HSE gives the Au interstitial (Au$_{\mathrm{i}}$) in monoclinic hafnium oxide (P2$_{1}$/c, monoclinic) (overall spin moment 1 μB when the defect charge is +2, 0 μB when it is +1) (remark: one charge is never the lowest (negative U); such values missed their lab check) a relaxation energy (charge +2, from the geometry of charge +1) of 1.75 eV and a relaxation energy (charge +1, from the geometry of charge +2) of 1.75 eV.